(101) surface of α-cristobalite SiO2 with 4.9 Q³ silanols/nm², band of the torsion of OH bonded to Si (mixed with the Mo-C stretch of C bonded to Mo and O; one mode per cell) at the reacting site after the step Mo(CO)6 → Mo(CO)5* + CO, in-plane cell area of 1.6 nm²
functional: r²SCAN+rVV10
remark: not checked against measurements; the product may have lower forms; less sure, as it couples to atoms that were held
infrared intensity (per cell, field normal to the surface): 0.2 km/mol